1. C4H12F4O2Se2Sn2 (P-1), +2.4% uniaxial strain along [100]: rVV10 electron effective mass 1.15 electron masses
2. Zr2SnS6 (P-3m1), biaxial ε∥ = -3.6%, (0001) plane: AK13 electron effective mass 0.68 electron masses
3. GaAl6P2As5 (Imm2): DFT-r2SCAN (remark: doubtful) electron effective mass 0.36 electron masses
4. Si2H6O2S (Cmcm): HSE06+D3 (remark: doubtful: two programs disagree under rVV10) electron effective mass 0.97 electron masses
5. Hf4SnS9Se (P3m1), under an applied pressure of 2 GPa: rev-vdW-DF2 electron effective mass 0.51 electron masses
6. CsBiTe2 (R3m): DFT-PBEsol electron effective mass 0.14 electron masses
7. CsAuSe2 (P4/mbm), at 2 GPa: DFT-r2SCAN electron effective mass 0.53 electron masses
8. strontium metatantalate (P4/mmm), biaxial ε∥ = +2%, (001) plane: rVV10 (remark: doubtful) electron effective mass 0.43 electron masses
9. InGa3Al2N6 (C222): WC electron effective mass 0.19 electron masses
10. AuInGeSe2S2 (C2), +1.6% uniaxial deformation along [100]: mTASK electron effective mass 0.23 electron masses
11. C5H4N2O3S2 (P-1): rVV10 electron effective mass 2.35 electron masses
12. ZnAl4As4S (R3m): rSCAN (remark: doubtful) electron effective mass 0.34 electron masses
13. MgCd2Te3 (C2): DFT-r2SCAN electron effective mass 0.11 electron masses
14. C14H18Ag2Cl4N2 (C2/m): HISS (remark: doubtful) electron effective mass 1.59 electron masses
15. C2H12B2N2 (P2_1/c): TASK electron effective mass 1.61 electron masses
16. CH7P7O4 (Pc), under an applied pressure of 1.5 GPa: rVV10 (remark: doubtful) electron effective mass 2.45 electron masses
17. BaMg2Si2O7 (C2/c), +1% uniaxial deformation along [100]: r2SCAN+D3(BJ)-ATM+SOC electron effective mass 0.43 electron masses
18. Bi2InS4I (C2/m): DFT (LDA) electron effective mass 0.34 electron masses
19. Ca4AgAuO6 (Cmcm), at 20 GPa: DFT-r2SCAN (remark: doubtful: the result may have an error that comes from the set-up or the analysis) electron effective mass 0.76 electron masses
20. NaNbS2 (P-6m2), -3% biaxial strain in the (0001) plane, other dimensions held: HLE17 electron effective mass 0.63 electron masses
21. carbonyl sulphide (R3m), biaxial ε∥ = +1%, (10-10) plane: DFT (LDA) electron effective mass 1.28 electron masses
22. Ag3NbSeTe3 (R3m): DFT-PBEsol electron effective mass 1.02 electron masses
23. Ba2OTe (P4/nmm), biaxial ε∥ = -1%, (001) plane: DFT-PBEsol electron effective mass 0.35 electron masses
24. indium orthotantalate (Cmcm), biaxial ε∥ = -1.6%, (001) plane: DFT-HSE06 electron effective mass 0.56 electron masses
25. VSn2O6 (P4_2/mnm): DFT-r2SCAN (remark: not the ground state) electron effective mass 2.32 electron masses
26. C6H14N2O10 (P-1): r2SCAN+D3(BJ) (remark: doubtful) electron effective mass 5.04 electron masses
27. Ga4Al3InAs6P2 (Cm): DFT-PBEsol electron effective mass 0.12 electron masses
28. C7H9NO2S (P1), -0.75% biaxial strain in the (100) plane: r2SCAN+D3(BJ) (remark: doubtful) electron effective mass 2.50 electron masses
29. SrCaTi2N4 (P4mm): WC (remark: doubtful) electron effective mass 0.22 electron masses
30. SrCF (C2/m): HSEsol electron effective mass 0.82 electron masses
31. lithium bisulfide (Pmc2_1): DFT-HSE06 electron effective mass 0.49 electron masses
32. Y3BiO6 (R-3): vdW-DF2 electron effective mass 2.99 electron masses